ScAlN₂ in R-3m, biaxially strained by +2% in the (11-20) plane, cell otherwise fixed; GGA-PBE; calculated band gap: 0.8 eV
GeSe, 2D sheet; DFT-LDA; calculated band gap: 0.9 eV